Calculations on the first intermediate in the aqueous cleavage of the Si-N bond of Si(OH)3-NHSiH3 (a cluster model of silicon nitride) by HF2⁻ (1 further explicit water, etchant at 1 mol/L, associative path; at this point: adduct) with ωB97M-V/SMD//B3LYP-D4 yield a Si-N Wiberg bond order (bond to the leaving group) of 0.74, an intrinsic atomic orbital charge on the central Si of 1.87 e, an intrinsic atomic orbital charge on the leaving N of -1.19 e and a Si-F Wiberg bond order (new bond) of 0.45.
With ωB97M-V/SMD//B3LYP-D4, we obtain for the fourth transition structure for aqueous-phase cleavage of Si-N in SiF3-N(SiH3)2 by HF, as a cluster model of silicon nitride (6 further explicit waters, etchant at 1 mol/L, associative path; at this point: H transfer) a Si-N Wiberg bond order (bond to the leaving group) of 0.39, an intrinsic atomic orbital charge on the central Si of 1.95 e and an intrinsic atomic orbital charge on the leaving N of -1.10 e.
Calculations on the second transition state of the Si-N bond-breaking wet-etch reaction of Si(OH)3-NHSiH3 (SiN_x cluster model) with aqueous HF2⁻ (4 further explicit waters, etchant at 1 mol/L, associative path; at this point: H transfer) with ωB97M-V/SMD//B3LYP-D4 yield a Si-N Wiberg bond order (bond to the leaving group) of 0.59, an intrinsic atomic orbital charge on the central Si of 1.88 e and an intrinsic atomic orbital charge on the leaving N of -1.07 e.
With ωB97M-V/SMD//B3LYP-D4, we obtain for TS3 (Si–N bond cleavage by H3PO4, Si nitride model cluster Si(NH2)2(OH)-NHSiH3, aqueous phase) (6 further explicit waters, etchant at 1 mol/L, associative path; at this point: Si-O forms) a Si-N Wiberg bond order (bond to the leaving group) of 0.73, an intrinsic atomic orbital charge on the central Si of 1.80 e, an intrinsic atomic orbital charge on the leaving N of -1.19 e and a Si-O Wiberg bond order (forming bond) of 0.09.
Calculations on the first transition state in the aqueous cleavage of the Si-N bond of Si(NH2)2-NH in the ring Si(NH2)2NH(SiH2NH)3 (a cluster model of silicon nitride) by water (3 further explicit waters, in pure water, associative path; at this point: Si-O forms) with ωB97M-V/SMD//B3LYP-D4 yield a Si-N Wiberg bond order (bond to the leaving group) of 0.73, an intrinsic atomic orbital charge on the central Si of 1.73 e, an intrinsic atomic orbital charge on the leaving N of -1.19 e and a Si-O Wiberg bond order (forming bond) of 0.15.